First-principles data

monoclinic HfO2, W–Sr complex (W_Hf–Sr_Hf), charge -2, spin 1, about C1 symmetry, nucleus: Hf with 7 O at 2.04 to 2.24 Å, 3.39 Å from the atom with the most spin | PBEsol on HSE06 geometries (remark: hardly checked against measurements for such a metal; the isotropic part lacks core polarization) | isotropic ¹⁷⁷Hf hyperfine coupling a 9.95 MHz | axial ¹⁷⁷Hf hyperfine coupling b (A∥ = a + 2b) 0.28 MHz